When lanthanum iron carbide (LaFeC2) (P41, no. 76) is calculated with r2SCAN + SOC, the La orbital magnetic moment (spin quantization axis along c) is -0.002 μB and the mL(La) with spins along the a direction is -0.002 μB. When Cr2Se3 (P-31c) is calculated with r2SCAN + SOC, the Se orbital magnetic moment (spin quantization axis along c) is 0.009 μB and the Se orbital moment for magnetization along [1 −1 0] is 0.010 μB. When MgMnPt4Ga2 intermetallic (C2/m, no. 12) is calculated with r2SCAN + SOC, the mL(Mn) with the spin axis along [0.19 0 1] is 0.026 μB and the mL(Mn) with the spin axis along [1 0 0.03] is 0.025 μB. We ran r2SCAN + SOC on MnAu4Al2 intermetallic (I4/mmm, no. 139) and found that its Mn orbital magnetic moment (spin quantization axis along c) is -0.005 μB and its Mn orbital moment for magnetization along [110] is -0.010 μB. We ran r2SCAN + SOC on FePd13 intermetallic (C2/m, no. 12) and found that its mL(Fe) with the spin axis along [0.35 0 1] is 0.057 μB and its mL(Fe) with the spin axis along [−0.84 0 1] is 0.056 μB. We ran r2SCAN + SOC on chromium selenide (Cr3Se8) (R-3, no. 148) and found that its Cr orbital magnetic moment (spin quantization axis along c) is -0.008 μB and its mL(Cr) with spins along the a direction is -0.003 μB. When CrCo2Zn intermetallic (P4/mmm, no. 123) is calculated with r2SCAN + SOC, the Cr orbital magnetic moment (spin quantization axis along c) is -0.003 μB and the Cr orbital moment for magnetization along [1 −1 0] is -0.004 μB. We ran r2SCAN + SOC on FeCu5Ga2 intermetallic (P4/mmm, no. 123) and found that its Fe orbital magnetic moment (spin quantization axis along c) is 0.057 μB and its mL(Fe) with spins along the a direction is 0.052 μB. We ran r2SCAN + SOC on cesium calcium chromium hydride (CsCa2Cr2H11) (I4/mmm, no. 139) and found that its Cr orbital magnetic moment (spin quantization axis along c) is -0.014 μB and its mL(Cr) with spins along the a direction is -0.015 μB. When Zr2FeAg intermetallic (P4/mmm, no. 123) is calculated with r2SCAN + SOC, the Zr orbital magnetic moment (spin quantization axis along c) is -0.017 μB, the mL(Zr) with spins along the a direction is -0.017 μB and the mL(Fe) with spins along the a direction is 0.037 μB. When calcium manganese rhodium germanide (CaMnRhGe2) (I-4m2, no. 119) is calculated with r2SCAN + SOC, the mL(Mn) with the spin axis along [−0.85 0 1] is 0.018 μB, the mL(Ge) with the spin axis along [−0.85 0 1] is 0.003 μB, the μ_orb of Mn (spins ∥ b) is 0.017 μB and the μ_orb of Ge (spins ∥ b) is 0.002 μB. We ran r2SCAN + SOC on nickel cobalt sulfide (NiCo4S8) (F-43m, no. 216) and found that its Ni orbital moment for magnetization along [1 −1 1] is 0.049 μB and its Ni orbital moment for magnetization along [110] is 0.049 μB. We ran r2SCAN + SOC on FeRh4IrPt2 intermetallic (P2/m, no. 10) and found that its mL(Fe) with the spin axis along [−0.21 0 1] is 0.091 μB and its mL(Fe) with the spin axis along [1 0 0.15] is 0.059 μB. We ran r2SCAN + SOC on Zr2Fe2Zn intermetallic (Immm, no. 71) and found that its mL(Zr) with spins along the a direction is 0.007 μB, its mL(Fe) with spins along the a direction is 0.044 μB and its Fe orbital magnetic moment (spin quantization axis along c) is 0.046 μB. We ran r2SCAN + SOC on TaCoRuIn (F-43m) and found that its mL(Ru) with spins along the a direction is 0.008 μB. We ran r2SCAN + SOC on NbFe2Pt3 intermetallic (P4/mmm, no. 123) and found that its Fe orbital magnetic moment (spin quantization axis along c) is 0.057 μB and its mL(Fe) with spins along the a direction is 0.059 μB. When TiTaCrRu intermetallic (P4mm, no. 99) is calculated with r2SCAN + SOC, the mL(Cr) with spins along the a direction is -0.015 μB. When CrMnAs (P-62m) is calculated with r2SCAN + SOC, the Cr orbital magnetic moment (spin quantization axis along c) is -0.010 μB, the Mn orbital magnetic moment (spin quantization axis along c) is 0.019 μB, the mL(Cr) with spins along the a direction is -0.009 μB and the mL(Mn) with spins along the a direction is 0.015 μB. When V2CrCo3 (Cmmm) is calculated with r2SCAN + SOC, the Cr orbital magnetic moment (spin quantization axis along c) is -0.009 μB and the mL(Cr) with spins along the a direction is -0.010 μB. When MnRu (Pnma) is calculated with r2SCAN + SOC, the Mn orbital magnetic moment (spin quantization axis along c) is 0.027 μB, the Ru orbital magnetic moment (spin quantization axis along c) is 0.013 μB and the mL(Mn) with spins along the a direction is 0.027 μB. We ran r2SCAN + SOC on CrNi9Cu2 intermetallic (P4/mmm, no. 123) and found that its Cr orbital magnetic moment (spin quantization axis along c) is 0.006 μB and its mL(Cr) with spins along the a direction is 0.010 μB. When HfZr3Mn8 intermetallic (R3m, no. 160) is calculated with r2SCAN + SOC, the mL(Hf) with the spin axis along [0.19 −0.19 1] is -0.016 μB. When scandium iron carbide (Sc3FeC3) (Cmcm, no. 63) is calculated with r2SCAN + SOC, the μ_orb of Fe (spins ∥ b) is 0.025 μB and the mL(Fe) with spins along the a direction is 0.027 μB. When vanadium iron silicide (VFe3Si2) (P-3m1, no. 164) is calculated with r2SCAN + SOC, the mL(V) with the spin axis along [0.50 1 −0.45] is -0.003 μB. When nickel manganese oxide (NiMn3O8) (R-3m, no. 166) is calculated with r2SCAN + SOC, the mL(Mn) with spins along the a direction is -0.011 μB. We ran r2SCAN + SOC on Co5Ni intermetallic (C2/m, no. 12) and found that its mL(Ni) with the spin axis along [0.48 0 1] is 0.045 μB. We ran r2SCAN + SOC on Fe2RhAl3 intermetallic (P4/mmm, no. 123) and found that its mL(Fe) with spins along the a direction is 0.055 μB and its Fe orbital magnetic moment (spin quantization axis along c) is 0.057 μB. We ran r2SCAN + SOC on barium silver chromium selenide (BaAg2CrSe4) (I222, no. 23) and found that its μ_orb of Se (spins ∥ b) is 0.004 μB. When Ni2RhCu intermetallic (I4/mmm, no. 139) is calculated with r2SCAN + SOC, the Rh orbital magnetic moment (spin quantization axis along c) is 0.057 μB, the Cu orbital magnetic moment (spin quantization axis along c) is 0.006 μB and the mL(Rh) with spins along the a direction is 0.057 μB. We ran r2SCAN + SOC on Fe3Pt intermetallic (R-3m, no. 166) and found that its Fe orbital magnetic moment (spin quantization axis along c) is 0.065 μB, its mL(Fe) with spins along the a direction is 0.061 μB and its mL(Pt) with spins along the a direction is 0.088 μB. We ran r2SCAN + SOC on Sc4FeRh5 (P4/mmm) and found that its Fe orbital magnetic moment (spin quantization axis along c) is 0.070 μB and its mL(Fe) with spins along the a direction is 0.061 μB. We ran r2SCAN + SOC on manganese tantalum sulfide (MnTaS4) (P2/m, no. 10) and found that its mL(Mn) with the spin axis along [1 0 −0.06] is -0.003 μB, its mL(Ta) with the spin axis along [1 0 −0.06] is -0.017 μB, its mL(Mn) with the spin axis along [0.38 0 1] is 0.003 μB and its mL(Ta) with the spin axis along [0.38 0 1] is -0.020 μB.